{"formula": "the reactant complex of the gas-phase protolysis BCl3 + CH3C(O)OH → BCl2OC(CH3)(O) + HCl", "case": "singlet", "xc": "ωB97X-D3(BJ)", "r(H–Cl) for the bond made in the reaction [Å]": 2.04, "bond order (Mayer) of the H–Cl bond formed on going from reactants to products": 0.17}
{"formula": "the reactant complex of the gas-phase protolysis HfCl4 + CH3CH(CH3)OH → Hf(CH3CH(CH3)O)Cl3 + HCl", "case": "singlet", "xc": "ωB97X-D3(BJ)", "r(H–Cl) for the bond made in the reaction [Å]": 2.65, "bond order (Mayer) of the H–Cl bond formed on going from reactants to products": 0.02}